Computed values

When Al_Si in CaMnRuSi2 (I-4m2, tetragonal) (1 in 10) is calculated with r2SCAN+rVV10, the density of states within about 0.4 eV of the Fermi level is 0.492 states/eV per atom, the spin polarisation near the Fermi level is -16.36 %, the net spin moment of the cell is 13.96 μB and the largest spin moment on one atom is 3.252 μB.